tetragonal KNaTa2S6 in P4/mmm, P = 8 GPa
functional: DFT (PBE)
remark: doubtful
density of states within about 0.2 eV of the Fermi level: 0.289 states/eV per atom